Calculated properties

We ran LAK on r2SCAN geometries on a Ga atom (bonded to 5 O; 3.53 Å from the defect) at an O vacancy (charge +2; the missing O was bonded to 3 In; nearest metals In at 2.3 Å, In at 2.5 Å, In at 2.7 Å, In at 3.2 Å and Ga at 3.5 Å) in amorphous phase of InGaZnO4 (270 K/ps quench) (remark: such values missed their lab check; a learned potential made the glass; the sign means little, as η is near 1) and found that its C_Q (e²qQ/h) of ⁷¹Ga is 14.3 MHz.